r²SCAN gives O interstitial (O_i) near the interface, o-Hf0.5Zr0.5O2(100) on a-SiO2 (z = 1.0 Å into a-SiO2 (z = 0 at interface 2), nearest bonded atoms 1 O at q = +2, 1 Hf and 1 Si at q = -2) (remark: one site in one model; a metastable level in HSE06; includes a wider rearrangement of the stack; the defect moves or rebonds away from this site; its depth differs with its charge; the same calculation in HSE06 missed its lab check) a CTL (+2/+1) relative to the o-Hf0.5Zr0.5O2 VBM of 1.59 eV, a CTL (0/-1) relative to the o-Hf0.5Zr0.5O2 VBM of 1.70 eV and a CTL (-1/-2) relative to the o-Hf0.5Zr0.5O2 VBM of 0.83 eV. r2SCAN on HSE06 geometries predicts that a nearest-neighbor Ge_Al–Y_Al pair in corundum (aluminium oxide) (charge 0, spin 1/2, about C3 symmetry, nucleus: Ge with 6 O at 1.98 to 2.12 Å, part of the defect and with the most spin) (remark: this charge is never the stable one) has an e²qQ/h of ⁷³Ge of -7.87 MHz and a local spin population from Voronoi analysis of 0.389 electrons. DD-PBE0 on HSE06 geometries gives a nearest-neighbor Ge_Ga–N_i pair in α-gallium mononitride (+1 charge state, S = 1/2, symmetry close to C1) a total net spin on gallium atoms of 0.05 electrons, a total net spin on germanium atoms of 0.02 electrons and a total net spin on nitrogen atoms of 0.93 electrons. r²SCAN predicts that a silicon vacancy (V_Si) near the interface of SiO2 with (110)-oriented Si0.75Ge0.25 coherently strained to silicon (8.7 Å into the Si0.75Ge0.25 from interface 1, at a site bonded to 4 Si, Fermi level at the VBM of Si0.75Ge0.25, against Si) (remark: one site in one model; a nearby site is lower; a lower state of another sort isn't counted; not checked against measurements) has a defect formation energy in charge state +2 of 4.58 eV, a defect formation energy in charge state 0 of 3.83 eV, a defect formation energy in charge state -1 of 4.12 eV and a defect formation energy in charge state -2 of 4.53 eV. r²SCAN gives Si on Hf's site in HfO2 [Pca21] (charge -2, C1 symmetry, atom: the defect's Si, with 3 O as neighbours) a highest local vibrational mode (LVM) frequency with only this atom allowed to move of 427 cm-1, a single-atom vibrational frequency along the axis of intermediate stiffness with all other atoms frozen of 386 cm-1 and an Einstein-oscillator wavenumber ν̃_E for one atom vibrating along its axis of smallest force constant in an otherwise rigid lattice of 347 cm-1. r²SCAN gives a Zn atom (bonded to 4 O; 3.64 Å from the defect) at an O vacancy holding one H (charge -1; as H on metal; the missing O was bonded to 3 In; nearest metals In at 1.8 Å, In at 2.0 Å, In at 3.0 Å, In at 3.5 Å and Zn at 3.5 Å) in amorphous oxide of In and Zn in the atomic ratio 2:1 (remark: not checked against measurements; a learned potential made the glass; it may ionize in a larger cell; metals trap two of the electrons, and in HSE06 such forms are almost never as stable as charge +1; includes a lasting rearrangement of the glass; without the cell's charged background, about 0.2 eV higher per unit of positive charge; with the core hole its sign may differ) an initial-state Zn 1s binding energy relative to the average for zinc in the defect-free film of -0.01 eV and a change in the atom's initial-state Zn 1s binding energy on introducing the defect of 0.02 eV. r²SCAN predicts that a freestanding 1.91-nm-thick (111)-oriented thin film of tantalum(III) nitride (TaN) [Fm-3m, cubic] (15 atomic planes, both outermost planes Ta, [10-1] transport at 300 K, from projections onto atom-centered spheres) has a fraction of the ballistic conductance carried by layer 1 from the top (Ta) of 9.7 %, a fraction of the ballistic conductance carried by layer 2 from the top (N) of 2.6 %, a fraction of the ballistic conductance carried by layer 3 from the top (Ta) of 9.6 %, a fraction of the ballistic conductance carried by layer 4 from the top (N) of 2.0 %, a fraction of the ballistic conductance carried by layer 5 from the top (Ta) of 12.0 % and a fraction of the ballistic conductance carried by layer 6 from the top (N) of 2.0 %. rev-vdW-DF2 gives the reaction Al(N(CH3)2)F2* → Al(N(CH3)2)F* + F* on Al-terminated NiAl(100) (remark: this method missed its lab check) an activation energy from the adsorbed reactant of 0.47 eV and an E_TS − E(gas-phase reactant) of -2.61 eV. r²SCAN predicts that Zn-site-doped ZnTe (F-43m) with 2.8×10²⁰ Na atoms per cm³ (1.56% of that sublattice) (neutral dopant repeated periodically, cell clamped at the dopant-free r2SCAN+rVV10 lattice, SO coupling ignored) (remark: not checked against measurements) has a Fermi velocity relative to that of the undoped band, corrected for supercell zone folding of 0.90, an unfolded spectral weight at the Fermi level of 87 %, a sodium admixture in the band at the Fermi energy of 0.2 % and a Fermi-surface band character from the original atom on the dopant site, before substitution of 0.3 %. PBEsol gives an isolated Sb adatom on Mo(100) a shortest interatomic distance to Mo at the equilibrium adsorption site (lowest in energy) of 2.76 Å, an adatom height at the lowest-energy site, relative to the outermost atom of the clean surface of 1.61 Å, a QTAIM (Bader) charge at the minimum-energy site of -0.50 e and an abs(m_s) of the adatom from Hirshfeld partitioning, lowest-energy adsorption site of 0.00 μB. rev-vdW-DF2//r2SCAN+rVV10 gives the reaction MoCl5 → MoCl4* + Cl* (dissociative adsorption) on bare Ir(111) (1.02 nm² cell) (remark: r2SCAN+rVV10 missed its lab check on barriers) an activation energy with respect to the adsorbed reactant of 0.15 eV, a transition state energy with respect to the isolated reactants of -3.32 eV and a reverse barrier height E_b,rev of 0.28 eV. rev-vdW-DF2 predicts that Al(C2H5)3* ⟶ Al(C2H5)2* + C2H5* on Al/Co-terminated CoAl(110) with a CH2CHCH2 areal density of 2.2 per nm² (cell cross-section 0.91 nm^2) (remark: this method missed its lab check on clean surfaces' barriers; no saddle, as the path falls straight to the products) has a highest energy on the proposed pathway, relative to the vapour-phase reactant of -0.99 eV. harmonic transition-state theory on r2SCAN+rVV10//rev-vdW-DF2 gives the reaction Rh(CH2CHCHCH2)(Cp)* → Rh(CH2CHCHCH)(Cp)* + H* on Rh(111) precovered with 12.7 H per nm² (cell cross-section 1.57 nm^2) (remark: the same calculation in rev-vdW-DF2 missed its lab check on clean surfaces' barriers; an adsorbate's ring lies on the surface, and has nearly left its metal; an adsorbed state may be short-lived; the slab's lower magnetic state isn't used; may be too fast, as any rise to the separated fragments isn't counted) a log10 k_fwd (s⁻¹) at 200 °C of 2.5, a log10 k_fwd (s⁻¹) at 300 °C of 4.3 and a log10 k_fwd (s⁻¹) at 400 °C of 5.5. r2SCAN+rVV10 gives the band of the Si-H stretch of SiH2 bonded to two O (the higher in wavenumber of 2 such; one mode per cell) at the reacting site after the step O-H* + O-SiH2(NEt2)* → (O)2SiH2* + HNEt2 (earlier: SiH2(NEt2)2 binds at O-H and loses NEt2 as HNEt2) on amorphous InGaZnO4 surface carrying 6.9 × 10¹⁴ OH/cm² (supercell cross-section 1.2 nm²) (remark: such values missed their lab check in r2SCAN+rVV10; one small patch, and a learned potential made the glass; the product may have lower forms) a ν̃_harm of 2213 cm-1, a Morse-estimated fundamental ν_01 of 2135 cm-1 and a harmonic vibrational frequency upon H-to-D isotopic substitution of 1591 cm-1. RPBE//r2SCAN+rVV10 predicts that the reaction B-O-H* + ZnEt2 → B-O-ZnEt* + C2H6 (next cycle's ligand exchange; following O-H* + BCl3 → O-BCl2* + HCl and then O-BCl2* + H2O → O-BCl(OH)* + HCl and then O-BCl(OH)* + H2O → O-B(OH)2* + HCl; the grafted B is bonded to one O of the surface) on α-cristobalite SiO2(101) with a single-silanol density of 4.9 nm⁻² (slab area 1.63 nm² per cell) (remark: r2SCAN+rVV10 missed its lab check on barriers) has a ΔE‡ relative to the adsorbed reactants of 0.68 eV, an E_TS relative to the separated reactants of 1.10 eV, an E_a,rev (from adsorbed products) of 1.74 eV and an overall barrier E_b (biggest climb from any state to a downstream state, up to and including desorption) of 1.10 eV. rev-vdW-DF2 gives adsorbed Si2Cl6 on CoSi(100) (mixed Co/Si termination, Cl precoverage 6.8 nm⁻²) (cell cross-section 1.17 nm^2) (remark: this method missed its lab check on clean surfaces) a binding energy to the surface (negative if bound) of -0.47 eV.